Formula, Symmetry, Case, Method, Remark, Result
Al1 As8 Ga7, No. 216, "Hf_Ga defect, ordered alloy, 24g site, CN = 4 (As), mean bond 2.46 Å", r2SCAN with HSE06 band edges, such peaks were too low in GaN; this method missed its lab check on levels, emission peak if radiative (hole capture at charge 0) 1.22 eV
the reaction Hf(HN(CH3)2)Cp(NH)* → HfCp(NH)* + HN(CH3)2* on Hf/N-terminated HfN(100), -, -, optB88-vdW//rev-vdW-DF2, this method puts whole depositions too far uphill, reaction energy (each species adsorbed separately) -0.71 eV
bare NiAl(110), -, "ordered monolayer of the carboxylic acid C12H24O2 (R-COOH → RCOO* + ½ H2, R = undecyl), 4.33 molecules per nm², 1 per cell", r2SCAN+rVV10 on rev-vdW-DF2 geometries, this kind of calculation missed its lab check; such changes were mostly too negative, change in work function on coating -1.90 eV
the reaction N2H4* → NH2NH* + H* on Ru(0001) precovered with 1.3 dmpd per nm², -, "1.59 nm² cell, dmpd: 2,4-dimethylpentadienyl", RPBE//rev-vdW-DF2, any barrier to entering the layer is left out, energy of the transition state relative to the gas-phase reactant 0.42 eV